vdW-DF-C09 predicts that Hf6NbCr2In3 (Cmmm) has a calculated band gap of 0.0 eV.
QSGW gives Li7TaO6 (R3) (-2.4% uniaxial strain along [0001]) a calculated band gap of 8.1 eV.
HSE06 gives YHfGa6 (P4/mmm) a calculated band gap of 0.0 eV.
HSE06 gives YScIn2N4 (I-4m2) a calculated band gap of 2.1 eV.
BEEF-vdW gives LuIn2Ga2N5 (Imm2) a calculated band gap of 0.4 eV.
PBE0 gives In5AlP4Sb2 (P3m1) (+0.75% uniaxial strain along [1-100]) (remark: doubtful) a calculated band gap of 0.3 eV.
In experiments on unstrained NbN (phase not stated), the band gap is 0 eV (a metal, no gap). HSE06 gives WC-type NbN (+3% shear deformation between [11-20] and [1-100]) a calculated band gap of 0.0 eV.
r²SCANh predicts that In4Al2PSb5 (P3m1) (+3% biaxial strain in the (0001) plane) has a calculated band gap of 0.2 eV.
SCAN+rVV10 gives VMoAs2 (P-3m1) a calculated band gap of 0.0 eV.
r2SCAN gives Nb4Rh (I4/m) a calculated band gap of 0.0 eV.
TASK gives chalcopyrite ZnSiN2 (1.5 GPa) a calculated band gap of 4.4 eV.
When unstrained TaNO (P21/c) is measured, the band gap is 2.5 eV. B3LYP predicts that anatase-type TaNO (+1.5% isotropic strain within the (001) plane) has a calculated band gap of 2.4 eV.
optB88-vdW predicts that SrZrAsPO8 (Cm) has a calculated band gap of 3.9 eV.
PBEsol gives LiAcPH (P4/nmm) a calculated band gap of 0.3 eV.
HSE06 gives K4IBrCl2F4 (Amm2) (-4.5% isotropic strain within the (001) plane) a calculated band gap of 3.2 eV.
As measured, unstrained BaTiO3 (perovskite, P4mm) has a band gap of 3.3 eV (approximate). HSE06 predicts that rhombohedral BaTiO3 (R3m) (+3% isotropic strain within the (10-10) plane) has a calculated band gap of 4.0 eV.